Relaxed structures from a DFT study of the aqueous cleavage of the In-N bond of InCl2(H2O)-NHIn(OH)2(H2O) (a cluster model of InN) by water; 3 further explicit waters, hydrolysis

They can include metastable forms and fragments. Learned potentials proposed many of the starting structures.

The reactants' complex (2 Cl, 15 H, 2 In, 1 N and 8 O atoms, singlet), relaxed in B3LYP-D4 in a continuum of water:
28
pbc="F F F"
O 0.816 -3.564 0.874
In 0.352 -1.588 0.665
O 1.093 -0.66 -1.18
O 2.369 -1.115 1.604
N -0.567 0.086 1.612
In -1.16 1.755 0.201
O 0.895 1.799 -0.372
Cl -1.65 3.559 -1.509
Cl -2.052 3.058 2.098
O -1.698 -2.053 -0.241
O -2.351 0.349 -0.866
O -0.892 -0.475 -2.971
O 2.679 1.494 1.542
H 0.077 -4.102 0.552
H 0.411 -0.694 -1.912
H 2.549 -0.122 1.612
H 3.12 -1.529 1.151
H -1.406 -0.214 2.115
H 0.06 0.473 2.323
H 1.062 2.505 -1.015
H -2.093 -1.155 -0.518
H -1.648 -2.59 -1.048
H 1.135 0.332 -0.953
H -3.235 0.683 -1.077
H -1.5 -0.085 -2.283
H -0.708 0.246 -3.592
H 2.345 1.909 2.352
H 1.996 1.699 0.834

The products' complex (2 Cl, 15 H, 2 In, 1 N and 8 O atoms, singlet), relaxed in B3LYP-D4 in a continuum of water:
28
pbc="F F F"
O -0.499 3.584 -1.004
In -0.284 1.573 -0.622
O -1.582 0.115 -1.305
O -1.32 1.968 1.355
N 1.418 0.74 0.506
In -0.98 -1.645 2.482
O 0.623 -1.934 1.212
Cl -3.033 -1.686 1.187
Cl -1.107 -3.303 4.226
O 1.029 1.367 -2.498
O -0.753 0.283 3.212
O -0.058 -2.129 -1.398
O 2.078 -1.05 -2.569
H -0.058 3.802 -1.838
H -2.169 -0.163 -0.581
H -1.131 1.3 2.108
H -2.285 2.013 1.268
H 1.218 -0.245 0.776
H 1.262 -2.56 1.586
H 1.601 1.267 1.364
H 0.545 1.54 -3.321
H 1.443 0.455 -2.6
H -0.652 -1.33 -1.433
H -1.305 0.422 3.998
H 2.279 0.748 -0.046
H 0.212 -2.161 -0.445
H 1.304 -1.542 -2.167
H 2.202 -1.432 -3.451

The products' complex (2 Cl, 15 H, 2 In, 1 N and 8 O atoms, singlet), relaxed in B3LYP-D4 in a continuum of water:
28
pbc="F F F"
O -0.759 -1.483 -0.772
In 1.263 -0.642 -0.208
O 1.897 -2.564 0.298
O 0.559 -0.147 1.868
N 3.359 0.129 0.287
In -3.043 0.947 0.599
O -1.344 2.44 0.168
Cl -4.583 2.827 0.81
Cl -4.657 -0.929 1.047
O 0.611 1.225 -0.925
O -1.875 0.471 2.277
O -2.595 0.211 -1.315
O 2.01 -1.062 -2.403
H -0.709 -2.149 -1.474
H 1.142 -3.17 0.273
H 0.763 -0.864 2.49
H -0.439 0.085 2.016
H 3.845 -0.506 0.925
H -1.032 2.876 0.976
H 3.338 1.05 0.734
H -2.195 0.914 -1.85
H 1.983 -2.005 -2.637
H 1.359 1.829 -1.039
H -2.306 -0.24 2.777
H 3.941 0.215 -0.551
H -1.484 -0.807 -1.051
H -0.526 1.962 -0.24
H 1.477 -0.614 -3.081

The reactants' complex (2 Cl, 15 H, 2 In, 1 N and 8 O atoms, singlet), relaxed in B3LYP-D4 in a continuum of water:
28
pbc="F F F"
O 0.818 -3.251 -0.388
In 0.147 -1.384 0.191
O 1.163 -0.357 -1.569
O 2.077 -0.954 1.363
N -0.684 0.407 1.051
In -1.222 2.079 -0.338
O 0.838 2.102 -0.904
Cl -1.699 3.762 -2.184
Cl -1.918 3.553 1.52
O -1.79 -1.606 -0.98
O -2.678 0.768 -1.149
O -0.697 -2.58 2.027
O 2.626 1.606 0.992
H 1.427 -3.145 -1.133
H 0.72 -0.551 -2.41
H 2.343 0.011 1.257
H 2.827 -1.481 1.044
H -1.529 0.158 1.573
H -0.032 0.772 1.75
H 1.023 2.796 -1.554
H -2.192 -0.666 -1.144
H -1.659 -2.014 -1.85
H 1.084 0.651 -1.427
H -3.002 1.094 -2.002
H -1.558 -2.266 2.351
H -0.819 -3.527 1.846
H 1.958 1.876 0.296
H 2.425 2.147 1.77
